Simulation summary

Bi₂O₂Te (bismuth oxytelluride) [I4/mmm], Sb substituting for Bi, x_Sb = 25% / DFT-LDA / theoretical highest occupied to lowest unoccupied eigenvalue gap: 0.000 eV